First-principles data

| formula | space group | theory | remark | formation energy from the elements [eV per atom] |
|---|---|---|---|---|
| CdIn2S4 | I4/m | HSE06 hybrid DFT | - | -0.63 |
| SrLaAg₂Sb₂ | P3̄m1, no. 164 | DFT (PBEsol) | - | -0.76 |
| V2CuAl | P4/mmm | RPA@r²SCAN | - | -0.15 |
| MgRhZnGa | F4̄3m, no. 216 | r²SCAN+SOC | - | -0.33 |
| SrAg₂Al₃ | P6/mmm, no. 191 | PET-MAD-S 1.6 (machine-learned potential) | - | -0.28 |
| Pb4Cd2SeTe5 | P3m1 | r2SCAN meta-GGA | - | -0.49 |
| Ca₆HfSe₂S₆ | Fm3̄m, no. 225 | DFT (PBEsol) | - | -2.04 |
| Y6NbO12 | R-3 | HSE06 hybrid DFT | - | -3.43 |
| zircon-type LuVO4 | I41/amd | HSE06 hybrid DFT | doubtful: it includes the strain energy of another functional's geometry | -3.11 |
| CePdBi | P6₃/mmc, no. 194 | r2SCAN meta-GGA | - | -0.95 |
| YAg₂Si₂ | I4/mmm, no. 139 | optB88-vdW | doubtful: it includes the strain energy of another functional's geometry | -0.37 |
| NiYSe | Amm2 | SevenNet-0 (machine-learned potential) | - | -1.06 |